Computed values

Task: estimate the PBEsol result for Lu₂YS₄ in Cmmm, orthorhombic (wavelength: 633, thickness: 10).
Answer: mean absorption cross section per unit volume of a small sphere in water at wavelengths from 400 to 700 nm 4.4 μm² per μm³, mean absorption cross section per unit volume of a small sphere in water at wavelengths from 700 to 1350 nm 23.3 μm² per μm³ and average interband ε_2 from 800 to 2500 nm 0.1

Task: estimate the r2SCAN result for NbP in I4₁md, tetragonal.
Answer: mean absorption cross section per unit volume of a small sphere in water at wavelengths from 400 to 700 nm 10.5 μm² per μm³

Task: estimate the r2SCAN result for Cu₁₆Si₁₁O₂₄ in P-4, tetragonal (wavelength: 633, thickness: 10).
Answer: mean absorption cross section per unit volume of a small sphere in water at wavelengths from 400 to 700 nm 31.3 μm² per μm³, mean absorption cross section per unit volume of a small sphere in water at wavelengths from 700 to 1350 nm 15.1 μm² per μm³ and average interband ε_2 from 800 to 2500 nm 5.7

Q: What does r2SCAN give for KIr₂Ge₂ in I4/mmm, tetragonal (wavelength: 633, thickness: 10)?
A: The mean absorption cross section per unit volume of a small sphere in water at wavelengths from 400 to 700 nm is 16.5 μm² per μm³, the mean absorption cross section per unit volume of a small sphere in water at wavelengths from 700 to 1350 nm is 9.0 μm² per μm³ and the average interband ε_2 from 800 to 2500 nm is 10.4.